Calculated properties

formula & space group & functional & density [g/cm³] & mean distance to the nearest neighbour [Å] & lattice constant a [Å] & mean distance from the Nb site to its 4 nearest neighbours [Å] \\
\hline
NbTi$_{3}$C$_{4}$ & P-43m & DFT-LDA & 4.615 & 2.024 & 4.678 & 2.038 \\